Calculated properties

## Al2 O7 Rb2 Sb2 [P$\bar{3}$m1, trigonal], substitutional H on the O site (H$_{\mathrm{O}}$) (5-fold site), on 1 of 14 sublattice sites
GGA-PBEsol results
net spin magnetic moment per cell: 1 μ_B
maximum site-projected spin moment: 0.276 μ_B

## delafossite CuGaO2 [R-3m], P substituting for Cu, 14.3% P
GGA-PBEsol results
remark: doubtful: the moment doesn't fit the electron count, so bands are partly filled on this k-mesh
net spin magnetic moment per cell: 0.545 μ_B
maximum site-projected spin moment: 0.084 μ_B

## O6 Os1 Ru1 Sr1 [P312, trigonal], substitutional S on the O site (S$_{\mathrm{O}}$), doped with 16.7% sulfur
r²SCAN results
remark: doubtful
net spin magnetic moment per cell: 0.000 μ_B
maximum site-projected spin moment: 1.387 μ_B

## Na3Ca2TaO6 [Fddd], Cl substituting for O (site 1 of 2), 1 in 12
r²SCAN results
net spin magnetic moment per cell: 1 μ_B